First-principles data

crystal  space group  case  theory  remark  result  measured
Ga3In2N7Sc2  R3m  constrained to the Sc2In2Al3N7 lattice  hybrid DFT (HSE06)  -  calculated Eg (direct) 2.235 eV  -
AsPbSbZn  Cc  constrained to the ZnSnAsSb lattice  PET-MAD-S 1.6 (machine-learned potential)  -  lowest zone-center optical phonon frequency (negative if imaginary) 42.65 1/cm  -
MoTa2W4  R-3m  +1.6% strain along [0001], no Poisson relaxation  BEEF-vdW  -  DOS near EF (about ±0.2 eV) 0.388 states/eV per atom; ΔE vs. the undeformed cell 4.678 meV/atom; uniaxial stress σ (positive in tension) 5.710 GPa  -
Ba2AuCu  R3m  -2.4% uniaxial strain along [1-100]  PET-OMAD-S (machine-learned potential)  -  volume per atom 37.5 Å³/atom  -
Al2As6Ga5Sb  R3m  +2% strain applied along the [11-20] axis  MACE-MPA-0 (machine-learned potential)  -  ΔE vs. the undeformed cell 2.407 meV/atom; uniaxial stress σ (positive in tension) 1.568 GPa  -
InN2Sc  R-3m  +0.8% biaxial strain parallel to (0001)  mTASK  -  calculated energy gap 2.94 eV  -
Al2In3P3Sb2  Imm2  -  DFT (r2SCAN)  -  directional harmonic mean hole mass ⟨1/mh*⟩⁻¹ 0.301 mₑ; highest zone-center phonon frequency of the computed cell 406.9 1/cm  -
HgSe4Zn3  Amm2  -  PET-OMAD-S (machine-learned potential)  -  average κL at room temperature 2.528 W/(m K); isotopically pure lattice thermal conductivity κ_pure at room temperature, averaged over x, y and z 2.578 W/(m K)  -
NaRhSe2  R-3m  -  DFT (PBEsol)  -  stiffness matrix element C13 36.68 GPa; stiffness matrix element C33 61.60 GPa; stiffness matrix element C44 22.31 GPa; VRH Poisson's ratio 0.292; longitudinal acoustic velocity (polycrystalline average) 4.025 km/s; polycrystalline transverse sound velocity 2.181 km/s  -
perovskite potassium magnesium fluoride  Pm-3m  -  DFT (PBEsol)  -  incompressibility 73 GPa  bulk modulus 75.1 GPa (adiabatic)
wurtzite MgTe  P63mc  -  PET-MAD-S 1.6 (machine-learned potential)  -  lowest zone-center optical phonon frequency (negative if imaginary) 43.84 1/cm  -
B2GaNSb2  P3m1  -  rSCAN  -  DOS near EF (about ±0.2 eV) 0.075 states/eV per atom  -
Ca3Cl2IIn3S3  Cm  -  DFT (LDA)  doubtful  average electron effective mass 1.09 mₑ  -
BiLi2O4Tl  I-42m  -  r2SCAN+D4  without LO-TO splitting  ω_max(Γ) 486 1/cm  -
Cd2Pd3Si  R-3m  -  hybrid DFT (HSE06)  -  calculated energy gap 0.00 eV  -
InGa3P3Sb  P3m1  -  PET-OMat-S (machine-learned potential)  -  E_form -0.24 eV atom⁻¹  -
GeSe2 (germanium diselenide)  C222_1  -  r2SCAN-L  -  volume per atom 30.8 Å³/atom  -
Ag4NiSn  C2/m  constrained to the PdAg4Sn lattice  DFT (PBEsol)  -  lowest zone-center optical phonon frequency (negative if imaginary) 48.78 1/cm  -
KORb  F-43m  -  HSE06+BSE  -  median energy of optical transitions 5.692 eV  -
Na2HfTeO6  R-3  -  MACE-MPA-0 (machine-learned potential)  without LO-TO splitting  ω_max(Γ) 779 1/cm  -
AgAu2Cu  P4/mmm  -  r2SCAN+D3(BJ)  -  volume per atom 15.6 Å³/atom  -
D03 Fe3Ge  -  -  hybrid DFT (HSE06)  doubtful: the run may have ended in a false, metastable or unconverged electronic or spin state; without LO-TO splitting  ω_max(Γ) 300 1/cm  -
InAl3N4  P3m1  +0.8% biaxial strain in the (0001) plane  HSEsol  -  calculated Eg (direct) 2.584 eV  -
Ni3InSn2  P6/mmm  +1.5% biaxial strain in the (0001) plane  SG4  -  lowest zone-center optical phonon frequency (negative if imaginary) 83.58 1/cm  -
B19 PtV  Pmma  -  DFT (PBEsol)  -  lowest zone-center optical phonon frequency (negative if imaginary) 95.40 1/cm  -
AlCdGaSe3Te  P1  -  DFT (PBEsol)  -  average electron effective mass 0.15 mₑ  -
Ga5N2P2Sb  R3m  -  HSEsol  doubtful  DOS near EF (about ±0.2 eV) 0.130 states/eV per atom  -
AgGa3Li2O6  C2/m  -  DFT (PBEsol)  -  ε∞ (isotropic average) 4.230; directionally averaged long-wavelength refractive index 2.057  -
HfScZn2  Fm-3m  -  DFT (PBEsol)  -  room-temperature resistivity 39.9 micro-ohm cm  -
β-tin  -  -3.6% strain along [100], no Poisson relaxation  HSE12s  doubtful  ΔE vs. the undeformed cell 9.557 meV/atom  -
F6MoV  R-3  +0.75% strain applied along the [11-20] axis  hybrid DFT (HSE06)  -  lowest zone-center optical phonon frequency (negative if imaginary) 98.59 1/cm  -
Co4CuAgAl4  Pm  -  EAM (force field)  doubtful: it relaxed to a cell whose proportions differ from the given one's by over 8%  incompressibility 110 GPa  -